* the reaction MoF6* + Si* → MoF5* + SiF* on Mo(110) precovered with 10.7 Si per nm², 1.12 nm² cell: rev-vdW-DF2 (remark: this method missed its lab check on clean surfaces' barriers; the surface itself rearranges; an adsorbed state may be short-lived; only an estimate, as no saddle converged; further bonds break past the saddle) E_act vs. separately adsorbed reactants 0.55 eV
* reaction Ru(EtCp)(dmpd)* + H* → Ru(EtCp)* + Hdmpd* on Ru(0001), Hdmpd: 2,4-dimethyl-1,3-pentadiene, dmpd: 2,4-dimethylpentadienyl: optB88-vdW//rev-vdW-DF2 (remark: the same calculation in rev-vdW-DF2 missed its lab check; an adsorbed state has a lower form, perhaps behind a barrier; the path may rise further; only an estimate, as no saddle converged) E_act vs. separately adsorbed reactants 1.10 eV
* reaction Rh(acac)3* + H* → Rh(acac)2* + Hacac* on Rh(111), Hacac: acetylacetone (enol), acac: acetylacetonate: optB88-vdW//rev-vdW-DF2 (remark: the same calculation in rev-vdW-DF2 missed its lab check; only an estimate, as no saddle converged) E_act vs. separately adsorbed reactants 1.56 eV
* Si3H8* + I* → SiH3SiH2SiH2* + HI* on Si-terminated TaSi2(10-12): rev-vdW-DF2 (remark: this method missed its lab check; the surface itself rearranges; only an estimate, as no saddle converged) E_act vs. separately adsorbed reactants 1.01 eV